DFT results

According to r²SCAN, the (001) surface of NiRh4Al3 (P4/mmm) (ending in 2 Rh over 2 Al and, on the other side, ending in NiAl over 2 Rh) has an average surface energy of the two slab faces of 2.57 J/m2 and a directionally averaged mean tensile surface stress f of 2.5 N/m.
At the r²SCAN level, the (1 0 0) NiTi₄S₈ surface (C2/m, No. 12) (half a layer of S termination above half a layer of Ti, half a layer of Ti, half a layer of S and S) shows a direction-averaged surface stress (tensile positive) of 0.8 N/m.